ZrS2 (zirconium disulfide) in Pa-3, #205 | GFN1-xTB (tight binding) | energy per atom referenced to the Fm-3m structure -68.21 meV/atom